First-principles data

We ran HSE06 on an In dangling-bond defect (two In–P back bonds, one In–O) in the interfacial region of Al2O3 on In-terminated InP(001) (within InP at 0.3 Å from interface 2, formed by Al2O3 and the lower InP(001) surface ending in a cation plane) (remark: one site in one model; this method missed its lab check) and found that its Fermi-contact term A_iso for In-115, atom of highest spin density, q = 0 is 6077.3 MHz.

We ran r2SCAN on O interstitial in amorphous In-Zn-O (In:Zn = 5:1) (charge -1, with O bonded to In at 2.25 Å, In at 2.26 Å, In at 2.32 Å, In at 2.33 Å) (remark: a learned potential made the glass; a lower form of another sort isn't counted) and found that its Bader partial charge on that oxygen is -1.06 e.

We ran harmonic transition-state theory on r2SCAN+rVV10//rev-vdW-DF2 on the reaction Al(CH3CH(CH2)CH3)2(CH3)* → Al(CH3CH(CH2)CH3)2* + CH3* on Al-terminated Al3Ti(110) (remark: the same calculation in rev-vdW-DF2 missed its lab check on barriers; no saddle, as the path falls straight to the products; further bonds break past the saddle) and found that its log10 of the forward rate constant in s⁻¹ at 200 °C is 12.5, its log10 of the forward rate constant in s⁻¹ at 300 °C is 12.4, its log10 of the forward rate constant in s⁻¹ at 400 °C is 12.4, its log10 of the reverse rate coefficient in s⁻¹ per surface site at 300 °C, for unit coverages of the reacting species is 8.8 and its log10 of the fraction of gas-phase collisions with the surface that lead to reaction at 300 °C is 0.0.

We ran DD-r2SCAN + one-dimensional multiphonon theory with HSE06 coupling on a palladium dopant on a silicon site in zinc blende Si0.5Ge0.5 [F-43m, No. 216] (alloy with ordered site occupancy, spin-only moment 0 μ_B at charge state 0, 1 μ_B at charge state -1) (remark: the same atoms are lower as another defect; the spin is unsure; the carrier changes its orbital on the way; from an extrapolated curve; such values missed their lab check badly, and real capture can be far faster) and found that its direct MPE electron capture cross section at 300 K (initial charge 0) is 1.6e-19 cm².

We ran PBEsol on r2SCAN geometries on vacancy-mediated migration of tungsten in NV [P-6m2, No. 187] (substituting for V, as a complex with a vacant V site) (remark: the same calculation in r2SCAN missed its lab check) and found that its diffusion activation energy at constant vacancy concentration is 3.13 eV.

When a Zn atom (bonded to 3 O; to 4 O without the defect; 3.29 Å from the defect) at interstitial H (charge -1; as H on metal; nearest metals In at 1.9 Å, In at 2.1 Å, Ga at 3.1 Å, Zn at 3.3 Å and Zn at 3.5 Å) in amorphous InGaZnO4 of low density (5.24 g/cm³) is calculated with LAK on r2SCAN geometries (remark: such values missed their lab check; a learned potential made the glass; usually not the lowest form at this charge), the QCC C_Q for Zn-67 is 47.2 MHz.

When the reaction Mo(NH2)F5* → MoF5* + NH2* on Mo/N-terminated β-Mo2N(001) is calculated with r2SCAN+rVV10//rev-vdW-DF2 (remark: the same calculation in rev-vdW-DF2 missed its lab check; may include the slab's own magnetism), the activation energy (Ea) relative to the adsorbed reactant state is 0.45 eV.

When an unsupported 8-cation-layer ZrO2 (110) slab cleaved from the monoclinic P21/c phase (double-sided H2O adsorption, 2 per side per 39 Å² cell) is calculated with one-shot HSE06 on r2SCAN+rVV10 orbitals and geometries (remark: not checked against measurements; sensitive to the arrangement of H; the k-mesh can miss a band edge), the bulk-referenced electron affinity (average of the two surfaces) is 1.27 eV.

When a potassium interstitial in ferroelectric orthorhombic HfO2 is calculated with HSE06 (remark: the carriers may be the host's own; a lower state may be missing; this method missed its lab check on levels), the luminescence band width at 300 K for capture of a hole by the defect with charge 0 is 0.71 eV.

When ZrCl4 adsorbed on bare C54-TiSi2(001) (coverage 0.64 per nm², intact) is calculated with optB88-vdW (remark: partly dissociated, with a bond stretched by over 18%; the thin slab distorts; the surface is metastable, as it has a lower form), the shortest bond from adsorbate Zr to surface Si is 2.59 angstrom.

We ran a collision-limit estimate on CCSD(T)//PBE0-D3(BJ) on the gas-phase reaction RuCpMe(CO)2 → RuCpMe(CO) + CO (remark: not checked against measurements) and found that its log10(k∞,max/s⁻¹) at 200 °C is -4.0, its log10(k∞,max/s⁻¹) at 300 °C is -0.1 and its log10(k∞,max/s⁻¹) at 400 °C is 2.7.

We ran r2SCAN on an O atom (bonded to 2 In and 1 Zn; 3.69 Å from the defect) at an O vacancy holding one H (charge -1; as H on metal; the missing O was bonded to 2 In and 2 Zn; nearest metals In at 1.7 Å, Zn at 1.9 Å, Zn at 2.0 Å, Zn at 2.6 Å and Zn at 3.3 Å) in a-InGaZnO (In:Ga:Zn = 1:1:2) (remark: such values missed their lab check; a learned potential made the glass; it may ionize in a larger cell; metals trap two of the electrons, and in HSE06 such forms are almost never as stable as charge +1; includes a lasting rearrangement of the glass; the sign means little, as η is near 1) and found that its oxygen-17 quadrupolar coupling C_Q is 2.89 MHz and its η (EFG) is 0.94.

When an O atom (bonded to 2 In and 1 Zn; 2.31 Å from the defect) at an O vacancy (charge +2; the missing O was bonded to 1 In and 3 Zn; nearest metals In at 2.3 Å, Zn at 2.4 Å, Zn at 2.5 Å, Zn at 2.7 Å and Zn at 3.3 Å) in a-In-Zn-O (cation ratio In:Zn = 1:2) is calculated with r2SCAN (remark: not checked against measurements; a learned potential made the glass; without the cell's charged background, about 0.2 eV higher per unit of positive charge; with the core hole its sign may differ), the ΔEB(O 1s, initial state) with respect to the pristine-film O average is -0.01 eV and the O 1s binding energy shift without final-state effects, relative to the same atom in the absence of the defect is 0.12 eV.

When the gas-phase reaction RuO4 + Si(OOH)(OSiH3)3 → RuO3(OOSi(OSiH3)3)(OH) (second reactant: a molecular model of a hydroperoxide; surface modeled: silica) is calculated with transition-state theory with Eckart tunneling on PBE0-D3(BJ)//ωB97X-D3(BJ) (remark: not checked against measurements), the log₁₀ of the rate coefficient in cm³ molecule⁻¹ s⁻¹ at 100 °C in the high-pressure limit is -27.7, the log₁₀ of the rate coefficient in cm³ molecule⁻¹ s⁻¹ at 200 °C in the high-pressure limit is -25.2, the log₁₀ of the rate coefficient in cm³ molecule⁻¹ s⁻¹ at 300 °C in the high-pressure limit is -23.5 and the log₁₀ of the rate coefficient in cm³ molecule⁻¹ s⁻¹ at 400 °C in the high-pressure limit is -22.3.

We ran transition-state theory on r2SCAN+rVV10 on the etch step (*Si)2(*SiH)Si(NH2) + H2O(g) → (*Si)2Si(NH2)(OH) + *SiH2 (H2O breaking the Si-Si dimer bond) on H-terminated Si(100)-(2×1) (one H per dimer atom) (A_cell = 1.18 nm²) (remark: this method missed its lab check on barriers) and found that its log10 of the reaction rate per free site in s⁻¹ from the gas phase at 1 Torr and 25 °C is -15.1, its log10 of the reaction rate per free site in s⁻¹ from the gas phase at 1 Torr and 250 °C is -7.8, its log10 of the reaction rate per free site in s⁻¹ from the gas phase at 1 Torr and 600 °C is -3.8, its log10 of the elementary-step rate constant in s⁻¹ from the adsorbed state at T = 25 °C is -9.7, its log10 of the elementary-step rate constant in s⁻¹ from the adsorbed state at T = 250 °C is -0.4 and its log10 of the elementary-step rate constant in s⁻¹ from the adsorbed state at T = 600 °C is 4.5.

We ran r2SCAN+rVV10 on AsH3 adsorbed on amorphous Al2O3 with 7.2 OH per 100 Å² of surface (in-plane cell area 1.11 nm²) (remark: one patch of a glass that a learned potential made; the slab has a lower form) and found that its shift in the slab cell's dipole moment caused by adsorption (positive end towards vacuum counted as positive) is -0.02 e Å, its ΔE_ZPE of adsorption is 0.05 eV and its ΔS_ads^harm at 250 °C, 1 bar is -130 J/(mol K).

We ran r2SCAN on a tin dopant on a silicon site in beta-N4Si3 [P6_3/m, No. 176] (charge state -2) and found that its atoms-in-molecules (AIM) charge of one silicon atom 3.7 Å from the defect's center is 3.07 e and its atoms-in-molecules (AIM) charge of one silicon atom 3.8 Å from the defect's center is 3.07 e.

When one Kr atom in HfSiO4 in non-crystalline form (at one supercell's bottleneck, ringed by 4 Hf, 2 Si and 6 O atoms and centred 2.04 Å from the nearest atom of the empty host, with a closest Kr–O contact of 2.67 Å) is calculated with r2SCAN+rVV10 (remark: not checked against measurements; a learned potential made the glass; the top is approximate, as no saddle converged), the permeation barrier (highest point on the lowest-barrier path through the glass, relative to the free gas) is 1.99 eV, the activation energy for diffusion, from the most stable site to the top of the easiest path through the glass is 2.41 eV and the permeation-barrier zero-point correction ΔE_ZPE is 0.02 eV.

We ran HSE06+rVV10 on r2SCAN+rVV10 geometries on a single Ir atom on unsupported pristine trigonal-prismatic (1H) monolayer WSe2 at 6% equibiaxial tensile strain (as adsorbed, periodic sheet model with 81 atoms) and found that its highest occupied level relative to vacuum on the atom side is -5.54 eV and its E_LUMO − E_vac (atom side) is -4.72 eV.

When perovskite (CaTiO3)_8 containing 3 Ca-site Y and 3 Ti-site Al (one SQS supercell, lattice and ions fully relaxed) is calculated with PBEsol (remark: not checked against measurements; the perovskite cell's tilts and polarity may come from its cation order), the formation energy relative to 0.625 perovskite CaTiO3 + 0.375 perovskite YAlO3 is 45.2 meV per formula unit.

We ran r2SCAN+rVV10 on the reaction Si-O + H2O → Si-OH + H-O of one molecule with one Si-O bond in fluorosilicate glass (SiOF) with 7 atomic percent fluorine (model composition Si36F8O68) (mean value for 3 representative bonds) (remark: this method missed its lab check on reaction energies; the glass is a bond-switching model) and found that its ΔEr with respect to the isolated gas molecule and the empty glass host (exothermic if < 0) is 0.28 eV.

When cleavage through a sheet of Zr on Cu sites in the (111) plane of Cu [Fm-3m, No. 225] (1 Zr per 4 primitive in-plane unit cells (planar density 4.52 × 10¹⁴ cm⁻²), electrically neutral cell, fracture plane between layers initially 2.06 Å apart) is calculated with RPBE on rescaled r2SCAN geometries (remark: not checked against measurements), the change in the work of rigid separation from the pure host value, per zirconium atom is -0.14 eV, the maximum traction under rigid separation (estimated at the r2SCAN peak-traction opening) is 16.2 GPa and the relative change in peak traction compared with the pure crystal, estimated at the r2SCAN peak opening is -6.8 %.

We ran r2SCAN-D4//ωB97X-D3(BJ) on the gas-phase DI channel e⁻ + CoFCl2 → 2e⁻ + CoFCl⁺ + Cl (remark: not checked against measurements) and found that its thermochemical threshold at 0 K is 12.82 eV.

When bare buckled-dimer Ge(100), p(2×2) cell, following bromine adsorption to 6.3 × 10¹⁴ cm⁻² (1.28 nm² slab cell) is calculated with RPBE//r2SCAN+rVV10 (remark: r2SCAN+rVV10 missed its lab check on level shifts), the change in the vacuum level from the unmodified surface, with potentials aligned deep in the slab is 1.06 eV.

We ran r2SCAN with spin–orbit coupling on Sc2Ir5SiB2 [P4/mbm] (r2SCAN structure) and found that its Sharvin conductance per unit area through the (001) plane is 0.559 ×10¹⁵ S/m², its Sharvin conductance per unit area through the (100) plane is 0.150 ×10¹⁵ S/m², its Sharvin conductance per unit area through the (110) plane is 0.150 ×10¹⁵ S/m², its Sharvin conductance per unit area through the (101) plane is 0.530 ×10¹⁵ S/m² and its Sharvin conductance per unit area through the (111) plane is 0.505 ×10¹⁵ S/m².

When gaseous SiH3(NHtBu) (name: (tert-butylamino)silane) is calculated with binary-encounter-Bethe (BEB) theory on Hartree-Fock orbitals with an ωB97M-V threshold (remark: not checked against measurements), the total cross section for ionization by electron impact at 70 eV is 16.8 Å², the total cross section for ionization by electron impact at 100 eV is 16.3 Å², the total cross section for ionization by electron impact at 200 eV is 12.8 Å², the total cross section for ionization by electron impact at 500 eV is 7.44 Å² and the total cross section for ionization by electron impact at 1000 eV is 4.49 Å².

We ran PBEsol on P42/nmc-phase Hf0.5Zr0.5O2 with 3.12% Ca cation substitution, charge-compensated by vacancies on 1.56% of O sites, plus uncompensated vacancies on another 3.12% of O sites (0 GPa, Zr16Hf15CaO61 quasirandom supercell, single configuration) (remark: not checked against measurements; the tetragonal cell is distorted, and is tetragonal only on average; the atoms moved further after the cell was relaxed, which leaves some stress) and found that its smallest of the three pseudocubic lattice parameters is 5.064 angstrom, its length of the middle pseudocubic axis is 5.069 angstrom and its long-axis lattice parameter of the pseudocubic cell is 5.150 angstrom.

We ran HSE06 on hydrogen interstitial migration in c-BN (path: the lowest for long-range travel, charge +1) (remark: not checked against measurements) and found that its lowest principal value of the elastic dipole difference, saddle point minus orientation-averaged ground state (positive = expansive) is -6.9 eV, its intermediate principal component of the activation elastic dipole, saddle point minus orientation-averaged ground state (positive if it expands the crystal) is -3.7 eV and its highest principal value of the activation elastic dipole tensor (saddle point minus orientation-averaged ground state, positive for expansion) is -1.4 eV.

We ran PBEsol on diffusion of gold-site ruthenium via gold vacancies in Au (path: the lowest for long-range travel) (remark: a rival form or path lies close; it may have changed its form; this method missed its lab check) and found that its activation energy for migration in the most favorable orientation, (111) biaxial strain of -2% is 1.692 eV.

When a short-circuited Ru(0001)/ZrO2(111)/Ru(0001) capacitor with a polar Pca2_1 film (4 cation layers thick, hcp Ru strained to match the film, abrupt interfaces, single domain, polarization relative to cubic fluorite) is calculated with r2SCAN+rVV10 (remark: not checked against measurements; rough, as the film has no bulk-like middle), the Pz(film center)/Pz(bulk) is 119 %.

When an In atom (neighbours O at 2.08, 2.08, 2.14, 2.23 and 2.24 Å; nearest metal Ga at 2.93 Å; 4.87 Å from the defect) at an O vacancy (charge +1; the missing O was bonded to 4 In; nearest metals In at 2.1 Å, In at 2.2 Å, In at 2.3 Å, In at 2.7 Å and Ga at 3.6 Å) in a-In-Ga-O (cation ratio In:Ga = 2:1) is calculated with LAK on r2SCAN geometries (remark: a learned potential made the glass; this form is never the stable one in HSE06), the s contribution to the local spin moment in the PAW sphere is 0.003 electrons, the p spin population ρp inside the atom's PAW sphere is 0.002 electrons and the local d spin magnetization in the PAW sphere is 0.000 electrons.

We ran ωB97X-D3(BJ) on gaseous ZrMeF3⁺ (doublet, cation of: trifluoro(methyl)zirconium) and found that its Zr–C distance is 2.523 angstrom, its zirconium–fluorine distance (centre to ligand) is 1.856 angstrom, its smallest carbon–zirconium–fluorine angle is 104 deg, its widest angle at zirconium between Zr–C and Zr–F bonds is 105 deg and its θ_F-Zr-F is 114 deg.